Compound, Symmetry, Functional, Bulk modulus [GPa]
Ca24RhRu5O36, P-3, DFT (r2SCAN), 120
Mg2Pt, I4/mcm, DFT (r2SCAN), 76
yttrium tungsten oxide Y₂WO₆, "P2₁2₁2₁, #19", DFT (r2SCAN), 148
zirconium indium nitride Zr₃In₂N, "P4₁32, #213", DFT (r2SCAN), 137
copper scandium sulfide CuScS₂, "Pnma, #62", DFT (r2SCAN), 84
ordered MgTe₀.₂₅S₀.₇₅, "Pm3̄m, #221", DFT (r2SCAN), 69
YRuSn₂ intermetallic, "Cmcm, #63", DFT (r2SCAN), 108
barium yttrium zinc oxide Ba₅Y₈Zn₄O₂₁, "I4/m, #87", DFT (r2SCAN), 131
scandium magnesium cobalt boride ScMgCo₄B₄, "P4/mmm, #123", DFT (r2SCAN), 188
MnIn31Te16S32, Cm, r²SCAN+rVV10, 20
potassium tantalum oxide K₂Ta₅O₉, "P4/mmm, #123", DFT (r2SCAN), 214
Y₃PTe₃, "P2₁/m, #11", r²SCAN+rVV10, 47
Y₁₅ScAu₁₆ intermetallic, "Fm3̄m, #225", DFT (PBEsol), 97
Ba₁₆WGe₁₆Si₁₅, "R3, #146", DFT (r2SCAN), 51
Ga8BiSb7, F-43m, r²SCAN+rVV10, 54
DyCd₃ intermetallic, "Cmcm, #63", DFT (r2SCAN), 64
Cu2CdSnSe4, I-42m, DFT (LDA), 69
silver zinc indium sulfide AgZn₃InS₅, "P1, #1", DFT (r2SCAN), 70
K2SnSe2, P21/c, r²SCAN+rVV10, 16
ScNi₆Zn₆ intermetallic, "Immm, #71", DFT (r2SCAN), 145
strontium vanadium oxide SrV₂O₆, "Pnma, #62", r²SCAN+U, 84
Heusler MgNi2In, Fm-3m, DFT (r2SCAN), 122
BaMg9Rh2, I41/amd, DFT (r2SCAN), 46
Ge₂Se₃, "R3̄m, #166", r²SCAN+rVV10, 40